Calculated properties

Crystal, Space group, Case, Functional, Remark, Result
Co₂Fe₅(110) surface, C2/m, 11.5-Å-thick slab, PBEsol, -, mean distance to the nearest neighbour 2.386 Å; distance between the film's outermost nuclei 10.81 Å; shortest distance between two atoms 2.339 Å
Nb₃Te₄(0001) surface, P6₃/m, 5.4-Å-thick slab, PBEsol, -, mean distance to the nearest neighbour 2.719 Å; distance between the film's outermost nuclei 4.191 Å; shortest distance between two atoms 2.627 Å
ZrCo₂Si₂(100) surface, I4/mmm, 7.4-Å-thick slab, PBEsol, -, mean distance to the nearest neighbour 2.327 Å; distance between the film's outermost nuclei 5.864 Å; shortest distance between two atoms 2.193 Å
lithium-intercalated graphite (LiC₆), -, "(10-10)-oriented surface, 3.7-Å-thick slab", PBE, -, mean distance to the nearest neighbour 1.474 Å; distance between the film's outermost nuclei 2.358 Å; shortest distance between two atoms 1.291 Å
As2Se3, C2/m, "sheet, 1 layer", PBE+D3(BJ), -, mean distance to the nearest neighbour 2.523 Å; height between the outermost atoms 5.777 Å; lattice constant a 3.739 Å; lattice constant b 9.384 Å
FeB-type TiSi(001) surface, Pnma, 9.9-Å-thick slab, PBEsol, -, mean distance to the nearest neighbour 2.449 Å; distance between the film's outermost nuclei 9.121 Å; shortest distance between two atoms 2.368 Å
SnCoAg₂(100) surface, P4/nmm, 4.1-Å-thick slab, PBEsol, -, mean distance to the nearest neighbour 2.571 Å; distance between the film's outermost nuclei 2.318 Å; shortest distance between two atoms 2.403 Å
C49 HfSi₂(110) surface, -, 14.3-Å-thick slab, PBE, -, mean distance to the nearest neighbour 2.538 Å; distance between the film's outermost nuclei 13.02 Å; shortest distance between two atoms 2.397 Å
Cu₅Ni(110) surface, C2/m, 9.8-Å-thick slab, PBE, -, mean distance to the nearest neighbour 2.496 Å; distance between the film's outermost nuclei 8.550 Å; shortest distance between two atoms 2.478 Å
WMo, -, "(100) film, about 8 Å thick, with Re for the outermost Mo", PBE, -, mean distance to the nearest neighbour 2.650 Å; height between the outermost atoms 6.046 Å; distance from a replaced site to the nearest atom of the rest of the film 2.618 Å
Cr₂BaAs₂(101) surface, I4/mmm, 3.8-Å-thick slab, PBEsol, not the ground state, mean distance to the nearest neighbour 2.580 Å; distance between the film's outermost nuclei 2.531 Å; shortest distance between two atoms 2.419 Å
PdTiGe(10-10) surface, P-62m, 7.6-Å-thick slab, r2SCAN, -, mean distance to the nearest neighbour 2.546 Å; distance between the film's outermost nuclei 6.146 Å; shortest distance between two atoms 2.452 Å
PtZrGe₂(010) surface, Pmn2₁, 12.4-Å-thick slab, PBEsol, -, mean distance to the nearest neighbour 2.590 Å; distance between the film's outermost nuclei 10.91 Å; shortest distance between two atoms 2.502 Å
KSbS₂(001) surface, C2/c, 5.9-Å-thick slab, PBE, -, mean distance to the nearest neighbour 2.623 Å; distance between the film's outermost nuclei 3.228 Å; shortest distance between two atoms 2.359 Å
MoPAs(010) surface, Cmc2₁, 5.8-Å-thick slab, PBE, -, mean distance to the nearest neighbour 2.425 Å; distance between the film's outermost nuclei 4.817 Å; shortest distance between two atoms 2.407 Å
Cd2PI, R3m, "(11-20) surface, 4.3 Å film", PBEsol, -, mean distance to the nearest neighbour 2.539 Å; distance between the film's outermost nuclei 3.035 Å; shortest distance between two atoms 2.440 Å